Task: estimate the r²SCAN+U result for BiCoO4 in I41md.
Answer: maximum local magnetic moment 3.02 μ_B and μ0M 0.00 T

Q: What does r2SCAN meta-GGA give for Zr2Ti2MoCu in P4/nmm (remark: the magnetic order is undecided)?
A: The maximum local magnetic moment is 0.26 μ_B, the μ0M is 0.05 T, the absolute spin polarisation at the Fermi level is 7 % and the min(E_non-FM) − EFM is 1 meV per magnetic atom.

Q: What does r2SCAN meta-GGA give for LiNiFeO4 in C2/m?
A: The maximum local magnetic moment is 3.13 μ_B, the μ0M is 0.52 T and the min(E_non-FM) − EFM is -109 meV per magnetic atom.

Q: What does r2SCAN meta-GGA give for Y5Co2Te2 in Cmcm?
A: The maximum local magnetic moment is 1.44 μ_B, the μ0M is 0.01 T, the absolute spin polarisation at the Fermi level is 5 % and the min(E_non-FM) − EFM is 4 meV per magnetic atom.

Task: estimate the r2SCAN meta-GGA result for Li3Ni2Nb3O12 in R3 (remark: the magnetic order is undecided).
Answer: maximum local magnetic moment 1.61 μ_B, μ0M 0.12 T and min(E_non-FM) − EFM 0.0 meV per magnetic atom

Task: estimate the r²SCAN+U result for Mn4O5(OH)3 in Pm.
Answer: maximum local magnetic moment 3.35 μ_B, μ0M 0.58 T and min(E_non-FM) − EFM -7 meV per magnetic atom

Task: estimate the r2SCAN meta-GGA result for CeFe4Ni8 in I4/mmm.
Answer: maximum local magnetic moment 2.98 μ_B, μ0M 1.10 T and absolute spin polarisation at the Fermi level 55 %

Task: estimate the r2SCAN meta-GGA result for BaSrTaMoO6 in P4/nmm.
Answer: maximum local magnetic moment 1.43 μ_B and μ0M 0.00 T